Computed values

transition-state theory on r2SCAN+rVV10 run on amorphous HfO₂ slab terminated by 6.7 F per nm², reaction MoCl5 → MoCl4* + Cl*, in-plane cell area 1.19 nm², pressure of the gas 10 Pa (remark: this method missed its lab check on sticking probabilities; a lower path may exist; one patch of a glass that a learned potential made; the product can fall back, so it assumes a further step that takes 1 s; the slab has a lower form) finished: log10 of the net rate per site in s⁻¹, ignoring competing reactions (150 °C) = 4.2, log10 of the net rate per site in s⁻¹, ignoring competing reactions (250 °C) = 4.0, log10 of the net rate per site in s⁻¹, ignoring competing reactions (350 °C) = 3.3, log10 of the net rate per site in s⁻¹, ignoring competing reactions (450 °C) = 1.2